| compound | symmetry | case | method | remark | net spin moment [μB/atom] | measured |
|---|---|---|---|---|---|---|
| bcc iron | - | - | LDA | - | 2.20 | saturation moment per atom 2.2 μB (bulk) |
| CaLaCr3O7 | P21 | - | r²SCAN | - | 0.25 | - |
| ScCuCr2S4 | P4/mmm | at 2.5 GPa | r²SCAN | - | 0.00 | - |
| Na2Ti2Sb2O | I4/mmm | +3.6% biaxial strain in the (110) plane | r²SCAN | - | 0.12 | - |
| B20 MnSi | P213 | -2.25% biaxial strain in the (001) plane, other dimensions held | LDA | - | 0.21 | unstrained MnSi (P213): saturation moment per atom 0.2 μB (below Curie temperature) |
| HfTi2VSe8 | Pmmm | - | HSE06 | - | 0.11 | - |
| HfCr | P-6m2 | - | PBEsol | - | 1.04 | - |
| CoI2 | C2/m | - | PBE | - | 0.17 | - |
| MgNi2O4 | I41/amd | - | r²SCAN | - | 0.29 | - |
| SrCoGeO4 | Pnma | - | r²SCAN | - | 0.00 | - |
| TiCo6Ge3Si3 | P3m1 | - | PBE | - | 0.03 | - |
| Co2AgAl2 | I4/mmm | - | PBE | doubtful | 0.46 | - |